DFT results

crystal  symmetry  system  theory  remark  result
Co2Si (dicobalt silicide)  P63/mmc  at 8 GPa  PBEsol  -  mean density of states in a window of roughly ±0.2 eV centred on EF 0.842 states/eV per atom
tetragonal tungsten disilicide  -  -  PBE  -  mean density of states in a window of roughly ±0.2 eV centred on EF 0.088 states/eV per atom
Ag4PdCuSn2  Pm  (001) biaxial strain, ε∥ = +1.5%, ε⊥ = 0  r2SCAN  -  mean density of states in a window of roughly ±0.2 eV centred on EF 0.294 states/eV per atom
MnPSe3  -  sheet  LDA  not the ground state  mean density of states in a window of roughly ±0.2 eV centred on EF 0.404 states/eV per atom; spin polarisation in the vicinity of the Fermi level 61.88 %; maximum spin magnetic moment on a single atom 4.308 Bohr magnetons
CoNiGeSi  P21  +3.6% uniaxial strain along [010], other dimensions held  LDA  -  mean density of states in a window of roughly ±0.2 eV centred on EF 0.463 states/eV per atom; energy relative to the unstrained structure 11.68 meV per atom; stress along the uniaxial loading direction (positive for tension) 8.419 GPa
Mn (manganese)  Fm-3m  at 4 GPa  PBE  doubtful  mean density of states in a window of roughly ±0.2 eV centred on EF 1.459 states/eV per atom; Fermi-surface average of vF 4.043 10⁵ m/s
CsHfF3  Pm-3m  -  r2SCAN  -  mean density of states in a window of roughly ±0.2 eV centred on EF 0.871 states/eV per atom
FeCo3  Pmm2  -3% biaxial strain in the (010) plane, other dimensions held  PBE  doubtful  mean density of states in a window of roughly ±0.2 eV centred on EF 1.064 states/eV per atom; spin polarisation in the vicinity of the Fermi level -61.17 %
NaBi  P4/mmm  at 1 GPa  PBE  -  mean density of states in a window of roughly ±0.2 eV centred on EF 0.347 states/eV per atom; Fermi-surface average of vF 10.94 10⁵ m/s
ZnMgGa2Ge2  P3m1  fixed LiMgGa2Ge2 cell  AM05  -  mean density of states in a window of roughly ±0.2 eV centred on EF 0.329 states/eV per atom
HfTa3Si4  Pmmm  at 10 GPa  r2SCAN  -  mean density of states in a window of roughly ±0.2 eV centred on EF 0.369 states/eV per atom
HfVMoSi6  P2  -  MS2  -  mean density of states in a window of roughly ±0.2 eV centred on EF 0.333 states/eV per atom
TiAs (titanium arsenide)  P63/mmc  [1-100]–[11-20] shear strain: +4.5%  PBE  -  mean density of states in a window of roughly ±0.2 eV centred on EF 0.431 states/eV per atom
WC-type TaC  P-6m2  -  r2SCAN+rVV10  -  mean density of states in a window of roughly ±0.2 eV centred on EF 0.803 states/eV per atom; Fermi-surface average of vF 3.767 10⁵ m/s
NiAs-type IrSn  -  -  r2SCAN  -  mean density of states in a window of roughly ±0.2 eV centred on EF 0.376 states/eV per atom; Fermi-surface average of vF 7.919 10⁵ m/s
ordered Si0.5Sn0.5  Pmma  (001) biaxial strain, ε∥ = +1.5%, ε⊥ = 0  PBE  doubtful  mean density of states in a window of roughly ±0.2 eV centred on EF 0.065 states/eV per atom
CSi2  I4/mmm  -  LDA  -  mean density of states in a window of roughly ±0.2 eV centred on EF 0.492 states/eV per atom
CaGaAl2As  P3m1  -3% [0001] uniaxial strain, lateral dimensions fixed  PW91  -  mean density of states in a window of roughly ±0.2 eV centred on EF 0.216 states/eV per atom; energy relative to the unstrained structure 5.786 meV per atom; stress along the uniaxial loading direction (positive for tension) -2.682 GPa
TaTiWC3  I4mm  -  r2SCAN  -  mean density of states in a window of roughly ±0.2 eV centred on EF 0.304 states/eV per atom
Nb4CO3  Pmmm  fixed Nb4CN3 cell  PBEsol  doubtful: the k-mesh, or the interpolation on it, may be too coarse  mean density of states in a window of roughly ±0.2 eV centred on EF 0.504 states/eV per atom
Si4CGe3  Amm2  uniaxial [010] strain of +1.6%  GFN1-xTB (tight binding)  -  mean density of states in a window of roughly ±0.2 eV centred on EF 0.158 states/eV per atom; energy relative to the unstrained structure 1.854 meV per atom; stress along the uniaxial loading direction (positive for tension) 1.887 GPa
B2 ZrPt  -  -  WC  -  mean density of states in a window of roughly ±0.2 eV centred on EF 0.986 states/eV per atom; Fermi-surface average of vF 5.708 10⁵ m/s
TaWTe4  -  nanosheet  MS2  -  mean density of states in a window of roughly ±0.2 eV centred on EF 0.634 states/eV per atom
Pt2Mo-type VNi2  Immm  -3% [010] uniaxial strain, lateral dimensions fixed  MS2  -  mean density of states in a window of roughly ±0.2 eV centred on EF 0.795 states/eV per atom; Fermi-surface average of vF 3.587 10⁵ m/s